DFT results

With r2SCAN50, we obtain for Cd6Te4SSe (Cm) (remark: doubtful: it includes the strain energy of another functional's geometry) a ΔE_mix vs. P31m Cd6S5Se and P31m Cd6Te5Se of 6.982 meV/atom.